Calculated properties

HSE06 ΔSCF on r²SCAN geometries run on cadmium telluride CdTe, complex formed by Cl replacing Te and Na replacing Cd (ClTe–NaCd), charge 0, atom: Na with 1 Cl at 2.69 Å and 3 Te at 3.03 to 3.04 Å, part of the defect (remark: such values missed their lab check, which had only other elements) finished: core-level Na 1s binding-energy shift (relative to Na on Cd's site at charge -1) = 1.13 eV